DFT results

[PET-OMat-S (machine-learned potential)] Y3AgZn2 (No. 123), (101) face, film thickness 10.1 Å: surface energy γ = 1.10 J/m^2
[DFT-HSE06] BaPt4In6 (No. 121), (100) face, film thickness 10.6 Å: workfunction = 4.16 eV
[r2SCAN+SOC] LaPt2Si2 (No. 69) (remark: doubtful: it relaxed to a cell whose proportions differ from the given one's by over 8%): volume per atom = 18.2 Å³ per atom
[r2SCAN+SOC] Ti3Sn (Pm-3m): density of states within about 0.4 eV of the Fermi energy = 1.344 states/eV per atom
[r2SCAN+SOC] NiAgCu2In2 (P3m1), Au substituting for Ag, 1 in 6: substitution energy E_sub = -0.40 eV
[OFR2] Nb5Se4 (No. 87), Si_Nb center (7-fold site), 1/15 substitution: density of states within about 0.4 eV of the Fermi energy = 0.516 states/eV per atom
[DFT-PBEsol] Ti2TaRu6Al3 (No. 164), (10-10) face, film thickness 11.1 Å: computed energy band gap = 0.00 eV
[DFT-HSE06] PtIn2 (Fm-3m), Cu substituting for In, 1 in 16: density of states within about 0.4 eV of the Fermi energy = 0.339 states/eV per atom
[DFT-r2SCAN] Sc2IrPt3 (No. 166): formation enthalpy = -0.94 eV atom⁻¹
[DFT-r2SCAN] HfTi2Si3 (No. 5): density of states within about 0.4 eV of the Fermi energy = 0.394 states/eV per atom, modulus of rigidity (Hill average) = 98.42 GPa, Hill Young's modulus E_H = 243.6 GPa, mixing enthalpy with respect to Cmcm TiSi and Cmcm HfSi = 21.33 meV per atom, ν_H = 0.237, polycrystalline longitudinal sound velocity = 6.691 km/s
[DFT-HSE06] Y3BiO4Se2 (Amm2): volume per atom = 17.7 Å³ per atom
[TM] ordered Zr0.375Ti0.625N (No. 22), P_N center (site 2 of 5), 1/16 substitution (remark: doubtful: it includes the strain energy of another functional's geometry): substitution energy E_sub = 3.51 eV